Task: estimate the SevenNet-0 (machine-learned potential) result for Al-site Sn (Sn_Al) (next to 4 As) in triclinic Al2As4Ga5P3 (space group P1) (site fraction 1/4).
Answer: substitution energy 1.05 eV

Task: estimate the PBEsol result for Al-site Pb (Pb_Al) (site 2 of 4) in rhombohedral intermetallic Hf3WAl8 (space group R3m) (site fraction 1/32).
Answer: substitution energy 2.57 eV